Simulation summary

| compound | symmetry | case | functional | remark | result |
|---|---|---|---|---|---|
| a-GeS2 | - | reaction Ge-S + H2 → Ge-H + H-S of one molecule with one Ge-S bond, attack on Ge bonded to 4 S, cleaving one typical 2.26 Å bond to S that bridges 2 Ge at 82° | r²SCAN+rVV10 | this method missed its lab check on reaction energies; a learned potential made the glass | reaction energy (from the free gas and the empty glass, negative if favourable) 0.32 eV |
| diamond:Sb (Fd-3m host, 1.56% Sb occupancy of the C sites, 2.8×10²¹ dopants per cm³) | - | periodic neutral impurities, r2SCAN lattice of the undoped host, spin-orbit coupling neglected | HSE06 on r²SCAN geometries | not checked against measurements | band velocity relative to the undoped band's (corrected for the array's band folding, at the Fermi surface) 0.98; spectral weight kept by the unfolded band (at the Fermi surface) 81 %; share of the band on Sb (at the Fermi surface) 12 %; share of the band on the replaced atom before doping (at the Fermi surface) 1.6 % |
| Si0.5Ge0.5(100)-(2×1), with one H on each dimer atom, then modified (H replaced by Cl: 0.8 per nm²) | - | recoil ejection of Cl from the surface, kick along the outward normal to the Cl atom, which has 1 Cl-Si bond to the surface and is outermost, 1.22 nm² cell at 0 K | HSE06 on r²SCAN geometries | not checked against measurements | frozen-atom removal energy (to take neutral Cl far away with every atom frozen) 4.18 eV |
| beta-gallium(III) oxide | C2/m | Ca-Si pair (Ca_Ga–Si_Ga), charge +1, spin 1/2, on the Ga site with 4 O at a mean 1.84 Å and the Ga site with 6 O at a mean 2.00 Å, about C1 symmetry, nucleus: O with 3 Ga at 1.84 to 1.96 Å, 2.84 Å from the atom with the most spin | DFT-HSE06 | - | isotropic ¹⁷O hyperfine coupling a -9.29 MHz; axial ¹⁷O hyperfine coupling b (A∥ = a + 2b) -8.02 MHz; quadrupole coupling eQVzz/h of ¹⁷O 4.51 MHz; field-gradient asymmetry η 0.47; net spin on the atom (in its Voronoi cell) 0.044 electrons; net s spin on the atom (in its PAW sphere) 0.002 electrons |